Calculated properties

compound, symmetry, system, method, volume per atom [A^3/atom]
PtIrMn6, P-6m2, +1.5% biaxial strain in the (0001) plane, PBE, 12